Calculated properties

## Cs$_{4}$Mg$_{3}$As$_{2}$S$_{2}$ in P2
HSE06+D3 results
magnetization M: 0.00 Bohr magnetons per atom